Computed values

We ran TM on Rh (metallic rhodium) (P6<sub>3</sub>/mmc) (remark: doubtful) and found that its D(E) averaged from about 0.2 eV below to about 0.2 eV above E<sub>F</sub> is 1.486 states/eV per atom.
When RuZrSe (F-43m) is calculated with AM05, the D(E) averaged from about 0.2 eV below to about 0.2 eV above E<sub>F</sub> is 0.120 states/eV per atom.
We ran WC on HfZrGe2As2 (P4mm) and found that its D(E) averaged from about 0.2 eV below to about 0.2 eV above E<sub>F</sub> is 0.347 states/eV per atom.
We ran vdW-DF3-opt1 on AgY<sub>2</sub>Mg (P4/mmm) and found that its D(E) averaged from about 0.2 eV below to about 0.2 eV above E<sub>F</sub> is 0.948 states/eV per atom, its average v<sub>F</sub> is 2.557 10⁵ m/s, its G<sub>VRH</sub> is 28.73 GPa, its polycrystalline Young's modulus (Hill) is 73.64 GPa, its second-order elastic constant C<sub>11</sub> is 84.12 GPa and its second-order elastic constant C<sub>12</sub> is 50.51 GPa.
We ran DFT-PBEsol on MgCa<sub>2</sub>N<sub>2</sub> (C2/m) (same cell size and shape as Ca<sub>2</sub>MnN<sub>2</sub>) and found that its D(E) averaged from about 0.2 eV below to about 0.2 eV above E<sub>F</sub> is 0.059 states/eV per atom.
When Ga<sub>3</sub>AgSc<sub>2</sub> (P3m1) (same cell size and shape as Sc<sub>2</sub>CuGa<sub>3</sub>) is calculated with DFT-PBEsol, the D(E) averaged from about 0.2 eV below to about 0.2 eV above E<sub>F</sub> is 0.301 states/eV per atom.
When Mo<sub>3</sub>N<sub>2</sub> (R-3c) is calculated with optB86b-vdW, the D(E) averaged from about 0.2 eV below to about 0.2 eV above E<sub>F</sub> is 0.576 states/eV per atom.
We ran WC on Si5C3 (R3m) and found that its D(E) averaged from about 0.2 eV below to about 0.2 eV above E<sub>F</sub> is 0.165 states/eV per atom.